{"compound": "diffusion of the Ni vacancy along the coincidence interface of NiAl(110) with Ru(0001)", "system": "matched at 8:15 surface cells, rotated by 30°, Ru strained by -0.2% and -2.2%", "method": "PBEsol", "remark": "the same calculation in r2SCAN missed its lab check; an idealized interface", "point-defect segregation energy from bulk NiAl (negative if exothermic) [eV]": -0.34}
{"compound": "diffusion of the interstitial H along the Σ5 (310)[001] symmetric tilt grain boundary in CsCl-type NiAl", "method": "RPBE", "remark": "not checked against measurements", "point-defect segregation energy from bulk NiAl (negative if exothermic) [eV]": -0.69}